Relaxed structures from a DFT study of one Kr atom in organosilicate glass (SiCOH) with one methyl group to each Si (modelled as Si22C22O33H66)

They can include metastable forms, forms that only their symmetry keeps from distorting, and reference structures, such as a clean host or a free molecule. Many lattices were held, and may come from another functional. Learned potentials proposed many of the starting structures, and made any amorphous part.

A cell of the film with one added Kr (22 C, 66 H, 1 Kr, 33 O and 22 Si atoms), relaxed in r2SCAN+rVV10:
144
Lattice="12.3945 -0.1529 0.0934 -0.1521 12.0076 0.1371 0.0972 0.1353 11.3159" pbc="T T T"
H 4.342 3.724 0.091
H 4.891 2.049 0.244
H 11.855 2.782 0.276
H 6.05 3.381 0.375
Si 0.089 5.293 0.447
H 11.152 10.868 0.427
C 5.352 11.111 0.422
H 5.029 10.067 0.512
Si 7.197 11.255 0.503
H 1.078 0.701 0.564
H 7.527 1.681 0.64
C 5.035 3.064 0.625
H 4.597 6.436 0.845
C 5.645 6.752 0.751
H 9.136 3.563 0.902
H 9.732 7.253 1.041
H 2.483 1.634 1.083
H 8.403 5.163 1.09
C 9.101 8.143 1.136
H 2.426 11.873 1.144
O 1.496 5.044 1.236
C 0.732 8.771 1.174
H 1.133 9.789 1.218
H 4.893 11.683 1.237
C 1.925 0.708 1.256
H 6.267 6.004 1.253
H 5.748 7.691 1.308
H 12.069 8.665 1.547
C 8.82 4.311 1.638
O 11.361 5.544 1.651
H 9.685 8.911 1.652
H 8.256 7.902 1.789
H 1.249 8.171 1.929
O 7.683 10.882 2.016
H 8.027 3.88 2.252
Si 4.712 3.183 2.434
H 3.839 8.97 2.518
Si 10.268 4.843 2.639
O 3.274 3.874 2.723
Si 2.105 4.978 2.73
H 9.117 1.564 2.838
Si 1.317 0.635 2.993
O 4.679 1.718 3.149
O 2.7 6.421 3.135
O 5.86 4.08 3.161
O 0.53 2.007 3.329
O 10.947 3.54 3.344
O 9.987 10.646 3.289
O 0.151 11.395 3.308
Si 8.453 11.207 3.398
C 8.581 1.007 3.614
C 3.931 8.918 3.608
H 7.553 1.386 3.657
H 11.563 8.088 3.687
O 0.979 4.563 3.812
O 9.898 5.928 3.79
H 4.924 9.296 3.873
O 2.546 0.428 4.045
H 3.18 9.591 4.038
Si 12.326 3.175 4.134
O 5.137 6.407 4.188
Si 3.704 7.183 4.17
Si 11.341 10.509 4.196
Si 3.913 1.178 4.497
Si 5.964 5.048 4.46
C 11.794 8.752 4.524
H 9.074 1.238 4.564
H 0.472 8.826 4.644
O 7.677 10.389 4.58
O 7.509 5.384 4.691
O 8.424 7.871 4.761
Si 8.821 6.307 4.945
H 5.247 11.246 4.92
C 5.026 0.047 5.417
O 3.497 2.461 5.417
H 11.253 8.373 5.397
Si 7.992 9.182 5.625
O 11.063 11.307 5.606
O 3.08 7.117 5.666
H 5.901 0.592 5.791
O 5.399 4.276 5.765
C 12.032 2.931 5.926
H 11.537 1.97 6.1
H 0.253 6.095 6.093
H 5.679 8.479 6.121
H 11.41 3.73 6.341
H 0.592 3.087 6.367
H 4.355 11.61 6.409
Si 4.115 3.546 6.462
C 9.445 5.996 6.648
O 9.257 9.616 6.555
O 2.964 4.658 6.724
C 6.542 8.834 6.693
H 8.701 0.617 6.817
H 9.548 4.922 6.84
H 10.411 6.474 6.833
Si 2.542 6.219 6.919
Si 10.252 10.843 6.946
C 0.719 6.378 7.043
H 3.739 9.553 7.105
H 0.441 7.416 7.264
H 6.242 9.718 7.264
H 8.742 6.395 7.389
H 6.802 8.062 7.424
C 9.438 0.231 7.53
H 10.077 1.063 7.844
H 4.767 1.621 7.839
H 0.31 5.75 7.84
H 2.135 9.699 7.847
Kr 1.577 0.794 7.907
C 4.655 2.695 8.013
O 11.343 10.281 8.008
C 3.207 9.615 8.058
H 6.367 5.714 8.257
O 3.282 6.76 8.261
H 5.612 3.085 8.364
H 8.739 11.877 8.548
H 3.519 10.53 8.573
H 3.924 2.824 8.816
Si 3.548 8.137 9.098
C 6.18 5.53 9.321
H 5.206 5.04 9.398
O 5.08 8.137 9.619
Si 11.314 9.811 9.565
H 6.946 4.837 9.686
O 0.249 9.061 9.685
O 9.981 8.915 9.803
H 0.514 3.637 10.12
O 7.653 7.782 10.101
H 7.723 1.385 10.242
H 11.197 3.92 10.336
Si 6.176 7.111 10.276
O 2.589 8.121 10.415
H 10.484 11.939 10.447
H 12.247 11.852 10.547
C 11.325 11.28 10.684
O 0.385 6.676 10.752
Si 1.018 8.179 10.815
Si 8.682 8.838 10.778
O 7.99 10.317 10.8
H 5.057 11.626 10.787
C 12.114 3.763 10.914
C 8.033 1.087 11.25
H 9.125 1.154 11.304

A cell of the film with one added Kr (22 C, 66 H, 1 Kr, 33 O and 22 Si atoms), relaxed in r2SCAN+rVV10:
144
Lattice="12.3945 -0.1529 0.0934 -0.1521 12.0076 0.1371 0.0972 0.1353 11.3159" pbc="T T T"
H 4.5 3.746 0.144
H 4.962 2.043 0.286
H 12.063 2.712 0.321
H 11.25 10.92 0.322
H 1.166 0.645 0.485
H 6.182 3.315 0.465
Si 0.191 5.247 0.464
C 5.311 11.024 0.469
Si 7.156 11.161 0.524
H 4.976 9.987 0.575
H 7.545 1.58 0.706
C 5.146 3.046 0.684
C 5.684 6.843 0.794
H 4.625 6.592 0.939
H 9.816 7.205 0.919
H 2.558 1.587 1.028
H 9.255 3.392 0.961
H 8.504 4.994 0.991
C 9.162 8.074 1.047
C 1.981 0.676 1.214
C 0.676 8.744 1.184
H 1.029 9.779 1.231
H 2.482 11.824 1.17
O 1.593 5.077 1.276
H 6.284 6.053 1.26
H 5.876 7.769 1.347
H 4.869 11.614 1.281
C 8.906 4.193 1.623
O 11.431 5.455 1.645
H 12.013 8.583 1.557
H 9.732 8.849 1.57
H 8.342 7.792 1.715
H 1.223 8.167 1.938
O 7.667 10.774 2.026
H 8.094 3.804 2.241
Si 4.784 3.156 2.485
H 3.896 8.913 2.525
Si 10.297 4.837 2.639
H 9.208 1.485 2.711
O 3.352 3.868 2.744
Si 2.185 4.972 2.772
Si 1.296 0.676 2.923
O 4.695 1.684 3.181
O 0.483 2.062 3.151
O 5.935 4.018 3.249
O 2.783 6.405 3.202
O 0.124 11.439 3.233
O 9.987 10.557 3.264
Si 8.47 11.163 3.373
C 8.658 0.977 3.509
H 7.645 1.395 3.545
O 10.947 3.643 3.539
O 9.834 6.037 3.629
C 4.052 8.881 3.608
H 11.578 8.054 3.697
O 1.053 4.54 3.843
H 5.064 9.249 3.807
O 2.473 0.52 4.043
Si 12.38 3.164 4.146
H 3.335 9.571 4.067
Si 11.366 10.491 4.139
O 5.226 6.356 4.248
Si 3.812 7.162 4.214
H 9.164 1.228 4.448
Si 3.871 1.198 4.516
Si 6.044 4.994 4.543
C 11.897 8.756 4.471
H 0.593 8.85 4.466
O 7.692 10.44 4.614
O 8.293 7.876 4.693
O 7.592 5.32 4.785
Si 8.844 6.358 4.875
H 5.013 11.146 5.016
O 3.501 2.509 5.419
H 11.471 8.41 5.417
C 4.925 0.032 5.46
Si 7.981 9.185 5.61
O 11.076 11.278 5.552
H 5.879 0.511 5.71
O 3.187 7.139 5.71
C 12.235 2.713 5.918
O 5.465 4.237 5.855
H 11.57 1.85 6.026
H 0.336 6.087 6.064
H 0.825 2.59 6.218
H 5.657 8.602 6.197
Si 4.14 3.541 6.508
H 11.847 3.539 6.521
C 9.673 6.156 6.501
O 9.319 9.522 6.479
H 4.291 11.729 6.527
H 10.109 5.157 6.594
H 10.468 6.89 6.646
C 6.565 8.888 6.736
H 8.72 0.522 6.772
O 3.043 4.696 6.806
Si 10.287 10.767 6.887
Si 2.604 6.259 6.955
C 0.776 6.4 7.016
H 0.484 7.44 7.202
H 3.728 9.679 7.177
H 8.959 6.29 7.322
H 6.341 9.77 7.346
H 6.814 8.079 7.431
C 9.452 0.129 7.486
H 10.094 0.957 7.801
H 5.318 1.818 7.782
H 0.351 5.793 7.821
H 2.106 9.765 7.888
O 11.401 10.214 7.933
C 4.575 2.585 8.021
C 3.176 9.713 8.12
H 6.258 5.664 8.334
O 3.284 6.852 8.304
H 3.684 2.075 8.406
H 8.752 11.777 8.503
H 3.45 10.632 8.649
H 4.983 3.209 8.817
Kr 8.955 3.502 8.775
Si 3.542 8.227 9.143
H 4.937 5.235 9.421
C 5.98 5.561 9.39
Si 11.323 9.782 9.501
O 5.079 8.238 9.663
O 9.951 8.94 9.716
O 0.218 8.996 9.682
H 6.604 4.781 9.832
O 7.655 7.725 10.048
H 0.744 3.578 10.183
H 7.581 1.314 10.302
H 11.408 3.794 10.338
Si 6.141 7.16 10.297
H 10.516 11.939 10.346
H 12.282 11.859 10.359
O 2.589 8.183 10.464
C 11.369 11.29 10.567
Si 8.681 8.794 10.72
O 0.445 6.63 10.76
Si 1.01 8.159 10.83
O 7.938 10.244 10.796
H 5.012 11.533 10.833
C 12.31 3.685 10.945
H 9.071 1.052 11.225
C 7.978 0.995 11.271

A cell of the film (22 C, 66 H, 33 O and 22 Si atoms), relaxed in r2SCAN+rVV10:
143
Lattice="12.3945 -0.1529 0.0934 -0.1521 12.0076 0.1371 0.0972 0.1353 11.3159" pbc="T T T"
H 4.562 3.777 0.138
H 5.02 2.074 0.268
H 11.363 10.89 0.326
C 5.402 11.12 0.319
H 11.812 2.738 0.385
H 5.07 10.077 0.369
H 1.117 0.721 0.477
H 6.235 3.345 0.493
Si 0.049 5.253 0.514
Si 7.243 11.239 0.485
H 7.627 1.653 0.677
C 5.195 3.07 0.684
C 5.743 6.691 0.74
H 4.699 6.369 0.852
H 2.526 1.624 1.04
H 9.787 7.213 0.985
H 9.181 3.439 1.069
H 8.455 5.05 1.143
C 9.17 8.112 1.086
C 0.82 8.754 1.128
H 1.306 9.734 1.134
H 4.91 11.675 1.125
H 2.434 11.862 1.098
C 1.944 0.71 1.193
O 1.491 5.021 1.239
H 6.378 5.957 1.245
H 5.845 7.64 1.281
H 12.17 8.746 1.514
H 9.77 8.873 1.595
C 8.851 4.229 1.751
O 11.37 5.5 1.766
H 8.331 7.883 1.752
H 1.298 8.136 1.896
O 7.65 10.834 2.014
H 3.979 8.852 2.341
H 8.038 3.84 2.369
Si 4.765 3.161 2.472
O 3.292 3.811 2.657
Si 2.142 4.933 2.714
H 9.143 1.535 2.791
Si 10.264 4.831 2.762
Si 1.293 0.646 2.914
O 2.775 6.366 3.098
O 4.711 1.685 3.166
O 0.481 2.019 3.21
O 0.131 11.401 3.22
O 5.845 4.071 3.28
O 9.971 10.619 3.255
C 4.021 8.882 3.435
Si 8.443 11.19 3.379
C 8.596 0.994 3.569
H 7.575 1.391 3.61
O 10.941 3.594 3.578
H 11.59 8.085 3.589
H 5.005 9.271 3.718
O 1.038 4.525 3.822
O 9.821 5.974 3.824
H 3.258 9.589 3.779
O 2.505 0.456 3.991
Si -0.007 3.295 4.083
Si 3.731 7.2 4.121
Si 11.346 10.495 4.13
O 5.139 6.401 4.307
C 11.808 8.738 4.438
Si 3.873 1.179 4.485
H 9.093 1.226 4.517
Si 5.944 5.029 4.587
H 0.482 8.811 4.575
O 7.675 10.413 4.59
O 8.305 7.864 4.806
O 7.49 5.341 4.852
Si 8.777 6.325 5.017
H 5.089 11.181 5.05
H 11.253 8.347 5.295
O 3.443 2.485 5.362
C 4.919 0.049 5.481
O 3 7.286 5.569
Si 7.967 9.213 5.65
O 11.09 11.28 5.551
H 5.826 0.571 5.81
O 5.341 4.258 5.883
C 12.26 2.737 5.96
H 11.499 1.963 6.104
H 0.151 6.258 6.097
H 0.821 2.503 6.234
H 5.646 8.619 6.199
Si 3.941 3.611 6.424
O 2.814 4.776 6.456
O 9.284 9.602 6.527
H 4.229 11.714 6.507
H 11.992 3.614 6.556
C 9.498 6.078 6.691
H 8.801 0.617 6.829
H 9.841 5.046 6.825
Si 2.48 6.334 6.791
C 6.529 8.953 6.754
H 10.341 6.747 6.879
Si 10.311 10.807 6.905
C 0.673 6.555 7.013
H 0.429 7.604 7.217
H 3.785 9.64 7.223
H 6.269 9.862 7.306
C 9.53 0.197 7.531
H 8.747 6.283 7.463
H 6.767 8.188 7.499
H 0.29 5.96 7.848
H 10.185 1.007 7.867
H 2.158 9.695 7.922
O 11.421 10.211 7.933
C 4.136 2.826 8.082
O 3.321 6.744 8.124
H 3.397 2.024 8.192
H 5.132 2.39 8.216
H 6.445 5.657 8.232
C 3.223 9.611 8.159
H 8.824 11.832 8.539
H 3.505 10.483 8.76
H 3.967 3.543 8.888
Si 3.563 8.05 9.076
C 6.345 5.465 9.306
H 5.444 4.863 9.441
Si 11.38 9.767 9.499
H 7.205 4.864 9.624
O 5.088 8.013 9.615
O 0.285 8.98 9.648
O 10.023 8.915 9.752
O 7.683 7.796 10.062
H 0.416 3.587 10.19
H 7.883 1.392 10.276
Si 6.245 7.048 10.257
H -0.042 11.996 10.251
O 2.58 7.92 10.37
H 10.586 11.912 10.382
H 11.102 3.865 10.467
C 11.449 11.268 10.573
Si 8.734 8.828 10.741
H 5.157 11.661 10.676
O 0.293 6.632 10.803
Si 1.024 8.091 10.794
O 8.06 10.313 10.789
C 12.041 3.715 11.011
C 8.139 1.063 11.289
H 9.23 1.093 11.39

A cell of the film (22 C, 66 H, 33 O and 22 Si atoms), relaxed in r2SCAN+rVV10:
143
Lattice="12.3945 -0.1529 0.0934 -0.1521 12.0076 0.1371 0.0972 0.1353 11.3159" pbc="T T T"
H 4.545 3.778 0.106
H 5.023 2.08 0.234
H 11.293 10.915 0.345
H 11.849 2.754 0.352
C 5.367 11.134 0.383
H 1.135 0.68 0.467
H 6.225 3.363 0.453
Si 0.08 5.269 0.495
H 5.027 10.095 0.461
Si 7.212 11.244 0.499
C 5.188 3.078 0.649
H 7.608 1.656 0.696
C 5.693 6.777 0.749
H 4.645 6.472 0.871
H 2.56 1.567 1.02
H 9.202 3.472 1.04
H 9.762 7.224 0.961
C 9.138 8.117 1.07
H 2.434 11.804 1.114
C 1.958 0.668 1.187
O 1.51 5.036 1.242
H 8.449 5.069 1.155
H 6.321 6.022 1.234
C 0.73 8.764 1.158
H 1.153 9.772 1.192
H 4.901 11.71 1.19
H 5.821 7.715 1.302
H 12.07 8.68 1.536
H 9.73 8.878 1.586
C 8.87 4.245 1.742
O 11.39 5.514 1.736
H 8.3 7.875 1.732
H 1.239 8.158 1.915
O 7.662 10.833 2.014
Si 4.778 3.165 2.441
H 8.074 3.831 2.365
H 3.901 8.912 2.464
O 3.32 3.836 2.651
Si 10.29 4.85 2.741
Si 2.16 4.946 2.716
H 9.171 1.522 2.784
Si 1.301 0.647 2.907
O 4.707 1.688 3.129
O 2.778 6.381 3.113
O 0.501 2.033 3.171
O 5.882 4.054 3.241
O 0.13 11.412 3.237
O 9.979 10.598 3.262
Si 8.454 11.182 3.379
C 8.62 0.988 3.565
H 7.601 1.393 3.601
O 10.967 3.612 3.557
C 3.997 8.886 3.554
H 11.613 8.08 3.66
O 1.068 4.523 3.832
O 9.866 6.001 3.803
H 4.993 9.263 3.808
O 2.508 0.472 3.991
H 3.251 9.572 3.971
Si 0.012 3.296 4.065
Si 11.35 10.501 4.148
Si 3.747 7.168 4.161
O 5.172 6.384 4.265
Si 3.887 1.187 4.461
H 9.115 1.222 4.513
Si 5.987 5.018 4.543
C 11.834 8.756 4.49
H 0.512 8.846 4.615
O 7.678 10.411 4.59
O 7.534 5.338 4.793
O 8.329 7.866 4.804
Si 8.81 6.327 4.993
H 5.086 11.176 4.963
O 3.479 2.496 5.348
C 4.952 0.04 5.419
H 11.296 8.379 5.365
O 3.058 7.152 5.629
Si 7.972 9.21 5.648
O 11.072 11.303 5.556
H 5.88 0.543 5.714
O 5.403 4.25 5.845
C 12.273 2.708 5.934
H 11.559 1.888 6.056
H 0.229 6.119 6.105
H 0.85 2.528 6.219
H 5.653 8.589 6.195
Si 4.061 3.544 6.451
H 11.943 3.559 6.538
O 9.281 9.61 6.533
H 4.294 11.7 6.46
O 2.938 4.689 6.685
C 9.517 6.05 6.668
C 6.533 8.932 6.748
H 8.747 0.614 6.801
H 9.855 5.014 6.782
Si 2.535 6.254 6.888
H 10.363 6.711 6.875
Si 10.288 10.833 6.908
C 0.714 6.426 7.038
H 0.443 7.47 7.232
H 3.724 9.648 7.172
H 6.263 9.835 7.305
H 8.762 6.241 7.44
C 9.482 0.219 7.511
H 6.784 8.168 7.489
H 10.122 1.046 7.834
H 5.195 1.833 7.771
H 0.314 5.825 7.861
H 2.099 9.718 7.876
O 11.398 10.26 7.948
C 4.444 2.6 7.986
C 3.167 9.659 8.112
H 6.316 5.73 8.239
O 3.302 6.796 8.214
H 3.542 2.091 8.343
H 8.78 11.859 8.524
H 3.44 10.564 8.666
H 4.828 3.223 8.795
Si 3.532 8.148 9.1
C 6.131 5.554 9.305
H 5.132 5.118 9.386
Si 11.34 9.8 9.509
O 5.062 8.161 9.635
H 6.864 4.824 9.664
O 9.979 8.946 9.737
O 0.238 9.008 9.661
O 7.653 7.796 10.049
H 0.472 3.608 10.172
H 7.808 1.405 10.289
Si 6.176 7.134 10.262
H 11.156 3.884 10.425
O 2.565 8.058 10.409
H 10.533 11.937 10.389
H 12.299 11.872 10.377
C 11.395 11.294 10.592
Si 8.694 8.84 10.729
H 5.099 11.66 10.741
O 0.337 6.648 10.786
Si 0.996 8.141 10.811
O 7.999 10.315 10.784
C 12.087 3.733 10.982
C 8.098 1.069 11.291
H 9.191 1.101 11.358

A cell of the film with one added Kr (22 C, 66 H, 1 Kr, 33 O and 22 Si atoms), relaxed in r2SCAN+rVV10:
144
Lattice="11.8319 -0.1017 0.5703 -0.1065 12.2159 -0.0664 0.5727 -0.072 11.2829" pbc="T T T"
H 1.582 7.675 0.289
Si 1.639 0.958 0.412
O 5.087 1.816 0.638
H 2.521 6.192 0.567
H 8.227 3.94 0.754
O 1.313 11.618 0.775
H 4.696 6.335 0.871
H 11.1 1.372 0.969
O 11.445 5.131 1.018
C 1.842 6.914 1.03
C 5.345 5.489 1.117
Si 7.239 11.218 1.103
H 4.714 4.61 1.287
O 7.147 9.607 1.301
H 9.683 11.44 1.332
Si 8.129 8.348 1.593
H 8.951 0.759 1.721
O 2.043 1.828 1.729
Si 0.351 6.042 1.661
H 3.308 9.524 1.716
O 0.044 9.527 1.751
O 5.938 11.904 1.835
C 8.803 11.892 1.799
H 2.38 7.393 1.852
Si 5.557 1.229 2.07
Si 1.155 10.669 2.089
O 7.283 7.182 2.29
O 6.777 2.104 2.633
H 9.799 3.079 2.572
Si 6.351 5.893 2.6
O 9.302 8.85 2.588
C 2.802 9.999 2.563
O 0.794 4.959 2.791
O 11.123 6.968 2.913
H 3.448 10.818 2.905
H 8.859 11.69 2.874
O 7.328 4.673 3.022
O 4.28 1.302 3.076
Si 2.819 2.015 3.129
Si 10.787 8.537 3.163
O 0.529 11.543 3.321
H 2.736 9.276 3.384
O 2.98 3.594 3.45
C 9.381 2.862 3.561
Si 7.558 3.17 3.606
H 6.091 9.933 3.679
H 9.638 1.831 3.821
Si 1.906 4.734 3.948
O 5.418 6.234 3.882
O 2.769 6.099 4.163
O 1.961 1.377 4.335
H 9.886 3.53 4.269
H 7.093 8.685 4.428
C 6.498 9.58 4.631
Si 1.043 0.097 4.755
Si 4.18 6.498 4.886
C 10.81 8.961 4.952
H 7.167 10.355 5.022
H 10.273 9.901 5.114
H 5.737 3.13 5.243
O 4.119 8.09 5.205
C 6.822 2.996 5.296
H 0.377 3.356 5.257
H 11.828 9.093 5.328
C 1.032 4.202 5.481
H 10.327 8.183 5.55
H 10.719 1.181 5.647
H 7.009 1.995 5.703
O 1.821 11.352 5.652
H 4.162 1.334 5.806
Si 5.132 9.225 5.801
H 0.413 5.014 5.877
H 7.221 3.73 6.004
O 4.298 10.574 6.082
C 11.382 0.548 6.243
H 8.248 7.575 6.237
H 1.729 3.884 6.263
H 4.289 4.443 6.255
C 4.367 5.519 6.442
H 7.424 6.026 6.389
H 9.192 6.08 6.356
H 10.7 11.902 6.532
C 8.296 6.595 6.722
Si 3.097 11.492 6.683
C 3.833 1.016 6.798
H 5.33 5.702 6.928
Kr 1.135 7.686 6.86
H 11.691 1.123 7.124
H 7.142 11.669 7.074
H 3.076 1.725 7.156
H 3.583 5.792 7.156
O 5.73 8.659 7.203
H 9.803 3.468 7.308
H 4.693 1.064 7.473
H 8.408 10.669 7.809
H 8.374 2.606 7.9
C 7.795 11.568 7.948
H 8.567 0.218 8.043
C 9.374 2.958 8.178
H 1.635 5.062 8.244
H 2.183 9.869 8.301
C 2.577 10.888 8.35
H 9.995 2.081 8.387
H 4.465 3.123 8.631
Si 8.367 6.79 8.555
Si 5.815 8.543 8.819
H 1.788 11.526 8.763
O 9.749 7.575 8.918
O 7.133 7.66 9.145
H 3.411 10.903 9.058
H 3.406 8.074 9.167
C 1.742 5.025 9.331
O 8.335 5.346 9.308
H 11.573 9.919 9.301
H 6.025 3.491 9.382
H 4.424 6.633 9.386
O 5.956 10.025 9.472
Si 6.779 11.424 9.477
O 5.81 0.426 9.621
C 5 3.16 9.584
H 2.018 4.001 9.602
H 2.565 5.683 9.614
C 4.36 7.712 9.56
Si 9.298 4.066 9.658
O 10.808 4.601 9.966
H 4.529 3.928 10.207
C 11.018 9.755 10.23
H 10.159 10.435 10.23
Si 10.462 8.005 10.32
Si 4.975 1.54 10.456
H 12.221 0.888 10.621
O 3.45 0.996 10.643
O 11.74 7.021 10.563
H 4.359 7.876 10.64
H 0.721 2.599 10.734
Si 11.991 5.412 10.702
O 7.736 11.482 10.793
C 0.657 1.533 10.963
H 7.651 2.89 11.118
H 11.676 10.015 11.067
C 8.694 3.208 11.169
H 9.309 2.318 11.349
H 6.558 5.228 11.532
O 9.37 7.744 11.504

A cell of the film with one added Kr (22 C, 66 H, 1 Kr, 33 O and 22 Si atoms), relaxed in r2SCAN+rVV10:
144
Lattice="11.8319 -0.1017 0.5703 -0.1065 12.2159 -0.0664 0.5727 -0.072 11.2829" pbc="T T T"
H 1.707 7.776 0.34
Si 1.762 0.973 0.45
H 2.673 6.303 0.556
O 5.212 1.988 0.712
O 1.155 11.663 0.669
H 11.341 1.776 0.809
H 4.765 6.442 0.824
O 11.715 5.123 0.941
C 5.449 5.616 1.036
H 4.866 4.695 1.14
C 1.985 6.995 1.053
Si 7.422 11.379 1.194
O 7.281 9.782 1.426
H 9.863 11.503 1.478
Si 0.508 6.061 1.621
H 3.273 9.712 1.597
Si 8.143 8.454 1.74
O 0.04 9.527 1.725
H 9.202 0.872 1.756
O 2.171 1.686 1.858
H 2.523 7.454 1.887
C 8.994 12.02 1.898
O 6.115 12.08 1.883
Si 1.08 10.743 2.012
Si 5.725 1.396 2.128
H 9.977 3.205 2.204
O 7.153 7.405 2.434
C 2.774 10.165 2.46
Si 6.42 5.966 2.555
O 6.955 2.271 2.67
O 7.564 4.843 2.779
O 0.922 4.983 2.764
O 11.184 6.931 2.793
O 9.338 8.831 2.765
H 3.395 11.012 2.78
H 9.022 11.881 2.985
O 4.476 1.408 3.163
C 9.665 3.076 3.247
Si 10.868 8.477 3.175
O 0.43 11.65 3.206
Si 2.946 1.933 3.25
H 2.77 9.438 3.278
Si 7.856 3.39 3.459
H 9.975 2.082 3.58
O 2.966 3.512 3.592
H 10.223 3.82 3.829
O 5.491 5.999 3.888
Si 1.953 4.73 3.986
H 5.658 10.556 3.955
O 2.86 6.064 4.21
O 2.184 1.146 4.44
H 6.963 9.499 4.508
Si 1.045 0.007 4.705
H 0.325 8.867 4.665
C 6.162 10.169 4.845
Si 4.301 6.42 4.897
C 11.095 8.734 4.979
O 4.309 8.027 5.128
C 7.332 3.384 5.23
H 0.289 3.504 5.293
H 6.261 3.593 5.308
H 10.646 9.675 5.31
H 6.623 11.013 5.368
C 0.997 4.311 5.501
H 10.635 7.918 5.544
O 1.59 10.992 5.455
H 10.944 1.404 5.66
H 7.518 2.407 5.687
H 7.868 4.139 5.811
H 0.424 5.18 5.847
Si 5.007 9.257 5.942
C 11.461 0.611 6.208
H 1.647 3.984 6.318
H 1.82 7.98 6.335
H 4.362 4.433 6.356
H 9.195 6.262 6.377
H 7.428 6.355 6.354
H 8.38 7.836 6.353
H 10.62 12.049 6.375
Kr 4.864 1.195 6.514
C 4.459 5.515 6.498
O 3.845 10.215 6.542
C 8.331 6.82 6.757
Si 2.242 10.361 6.813
H 5.418 5.702 6.991
H 0.418 8.696 7.142
C 1.513 8.681 7.12
H 11.81 1.03 7.157
H 10.138 4.039 7.157
H 3.668 5.829 7.188
O 5.81 8.64 7.216
H 7.784 0.041 7.262
H 8.952 2.766 7.472
C 9.799 3.309 7.899
H 8.857 11.15 7.922
H 2.625 0.255 8.118
H 10.615 2.597 8.052
H 1.516 5.747 8.075
H 1.855 8.282 8.082
C 8.22 12.022 8.116
C 1.966 11.54 8.212
H 0.903 11.788 8.299
H 8.98 0.651 8.419
Si 8.348 6.855 8.603
H 4.254 3.031 8.751
Si 5.933 8.726 8.836
H 1.808 4.212 8.906
C 1.657 5.285 9.057
O 9.712 7.623 9.06
O 8.322 5.352 9.23
O 7.075 7.643 9.233
H 2.286 11.134 9.177
O 6.371 10.218 9.282
H 5.769 3.667 9.412
H 3.98 7.339 9.394
H 11.499 9.965 9.428
Si 9.371 4.121 9.502
H 2.571 5.695 9.495
Si 7.079 11.651 9.51
H 3.606 9.07 9.554
O 6.04 0.58 9.707
C 4.826 3.174 9.671
C 4.375 8.308 9.711
H 0.775 1.46 9.924
O 10.744 4.728 10.126
H 7.796 2.407 10.3
H 4.263 3.862 10.313
C 10.948 9.822 10.361
H 10.095 10.508 10.353
Si 10.417 8.069 10.46
Si 5.091 1.582 10.558
C 8.653 2.941 10.716
Si 12.021 5.522 10.685
O 11.727 7.128 10.692
O 3.673 0.825 10.811
H 1.269 2.909 10.836
H 4.571 8.254 10.787
C 0.996 1.854 10.92
O 7.953 11.613 10.88
H 9.402 2.189 10.994
H 11.616 10.092 11.185
H 6.685 5.436 11.453
H 8.323 3.447 11.628
O 9.347 7.781 11.66
